* In2Au2Sb (space group No. 164): MACE-MPA-0 (machine-learned potential) (remark: without LO-TO splitting) maximum zone-center phonon frequency (no LO-TO splitting) 122 1/cm
* Ti6In2N (space group P-3m1): DFT-LDA (remark: doubtful: it includes the strain energy of another functional's geometry) enthalpy of formation -0.70 eV per atom
* Hf4RhZn (space group P4/mmm), +3% biaxial strain in the (001) plane: HSE06 hybrid DFT calculated bandgap energy 0.00 eV
* RuSr2H6 (space group No. 225), under biaxial strain of +1% in the (001) plane: PET-MAD-S 1.6+D3(BJ) (machine-learned potential) E_strain 0.947 meV per atom, average in-plane stress (tensile positive) 1.263 GPa
* MgHgS2 (space group R3m): PET-OMAD-S (machine-learned potential) volume 23.9 Å³ per atom
* AlNi5 (space group No. 65), -3% uniaxial strain parallel to [001]: MACE-MPA-0 (machine-learned potential) volume 11.1 Å³ per atom
* InRh2Zn (space group No. 225): PBEsol+D3(BJ)-ATM (remark: without LO-TO splitting) maximum zone-center phonon frequency (no LO-TO splitting) 222 1/cm
* Al4WTi3 (space group No. 5): r²SCAN+SOC N(E) within ~0.2 eV of E_F 0.755 states/eV per atom
* In3HfN4 (space group No. 221), under biaxial strain of +1.6% in the (110) plane: MACE-MPA-0 (machine-learned potential) E_strain 5.416 meV per atom, average in-plane stress (tensile positive) 4.122 GPa
* Y3ScO6 (space group R-3): evGW0@r²SCAN calculated E_g (direct) 6.480 eV
* Ga3P2Sb (space group No. 119), under biaxial strain of +1.6% in the (001) plane: DFT (PBEsol) lowest optical phonon frequency at Γ (imaginary shown as negative) 62.63 1/cm, average lattice thermal conductivity at 300 K 21.50 W m⁻¹ K⁻¹, in-plane (⊥ c) lattice thermal conductivity at 300 K 25.02 W m⁻¹ K⁻¹, average lattice thermal conductivity of the isotopically pure crystal at 300 K 22.23 W m⁻¹ K⁻¹
* AgCd2Fe (space group No. 123), under biaxial strain of +1% in the (001) plane: HSE12s (remark: doubtful) lowest optical phonon frequency at Γ (imaginary shown as negative) 71.43 1/cm